crystal; symmetry; case; functional; remark; result
Ca2Ni2Ge; -; slab cut parallel to the (100) plane, thickness t ≈ 9 Å (ordered-cell indices), Li substitution at the outermost Ca sites; HSE; -; density of states within about 0.2 eV of the Fermi level 0.419 states/eV per atom
SnSb2Te4; R-3m, #166; Cr-on-Sb substitution, 1 out of 8; HISS; -; "calculated widest gap near the Fermi level 0.347 eV; calculated gap between filled and empty levels 0.347 eV; net spin moment of the cell 3 μB; largest spin moment on one atom 3.640 μB"
Ag3NbSe2Te2; Cmm2, #35; neutral native Nb interstitial, 32-atom supercell; GGA-PBEsol; -; "calculated widest gap near the Fermi level 0.253 eV; calculated gap between filled and empty levels 0.253 eV"
BaInGa2Ge; C2; (100) surface, 7.2 Å film; r²SCAN; -; work function 3.74 eV
Co2PdNi; I-4m2, #119; -; EAM (force field); -; "shear modulus (Hill average) 55.56 GPa; Young's modulus (Hill average) 150.0 GPa; elastic constant C11 203.6 GPa; elastic constant C12 150.5 GPa; elastic constant C13 146.2 GPa; elastic constant C33 206.3 GPa"
LaYCu2O2Te2; P4mm, #99; neutral Cu-on-Y antisite, 32-atom supercell; GGA-PBEsol; doubtful; "net spin moment of the cell 0.221 μB; largest spin moment on one atom 0.157 μB"
AgHg2AlTe4; I-42m, #121; -; mTASK; -; hole mass (harmonic mean over directions) 0.263 m_e
Zr2TiSn; P4/mmm, #123; neutral Ti monovacancy, 32-atom supercell, elemental reference states; r²SCAN; -; formation energy 1.27 eV
MgSc4C2S; P-6m2; (11-20) surface, 5.0 Å film; GGA-PBEsol; -; density of states within about 0.2 eV of the Fermi level 0.763 states/eV per atom
TiVC; I-42d; (110) surface, 4.8 Å film; v2-sregTM; -; calculated band gap 0.00 eV
Na2PbCdCl6; R3; Mg substituting for Na (site 1 of 2), 1 in 8; r²SCAN; -; "calculated widest gap near the Fermi level 3.912 eV; calculated gap between filled and empty levels 0.000 eV"
BaMg11Zn; P-1; -; vdW-DF3-opt1; -; density of states within about 0.4 eV of the Fermi level 0.469 states/eV per atom
LiAlSe2; I-42d; -; BEEF-vdW; -; volume 23.7 Å³/atom
Sc2PdSi2; -; slab cut parallel to the (100) plane, with a thickness of about 13 Å, orientation given in the ordered crystal's own axes; GGA-PBEsol; -; "lattice constant a 4.146 Å; lattice constant b 6.315 Å; mean distance to the nearest neighbour 2.551 Å; height between the outermost atoms 11.51 Å"
W4Mo2C3 (010); Cm, #8; slab thickness = 4.5 Å; r²SCAN; -; "mean distance to the nearest neighbour 2.051 Å; distance between the film's outermost nuclei 3.079 Å; shortest distance between two atoms 2.023 Å"
UPtIn; P-62m; (10-10) surface, 12.6 Å film; PET-OMat-S (machine-learned potential); -; surface energy 1.19 J/m2
Sc5GeTe5; P-1, #2; I-on-Te substitution (site 3 of 3), 1 out of 15; HSE; -; substitution energy 0.74 eV
strontium hydride iodide; P4/nmm, #129; two-dimensional crystal, layer number N = 1; r²SCAN+D3(BJ)-ATM; -; cleavage energy 0.22 J/m2
NaSiGe5; Cmc21; -; GGA-PBEsol; doubtful: the cell and its end members may not have kept one structure; energy of mixing from NaSi6 and NaGe6 in the Cmcm structure 10.21 meV/atom
Y3ZrIr8; Cm; -; vdW-DF-C09; -; density of states within about 0.4 eV of the Fermi level 0.716 states/eV per atom
MnPtNi2N; P4/mmm, #123; vanadium-on-Mn substitution, 1 out of 8; HISS; -; "net spin moment of the cell 5.776 μB; largest spin moment on one atom 3.765 μB"
Y3Au2Al3; P-62m; Pt substituting for Au, 16.7% Pt; HSE; -; density of states within about 0.4 eV of the Fermi level 0.471 states/eV per atom
Ba3SrFe2O9; P-3m1; -; optB88-vdW; not the ground state; "calculated widest gap near the Fermi level 0.273 eV; calculated gap between filled and empty levels 0.273 eV"
MgPb7Se8; P-1, #2; neutral Pb-on-Se antisite (site 3 of 4), 32-atom supercell; GGA-PBEsol; doubtful: the moment doesn't fit the electron count, so bands are partly filled on this k-mesh; "net spin moment of the cell 1.108 μB; largest spin moment on one atom 0.223 μB"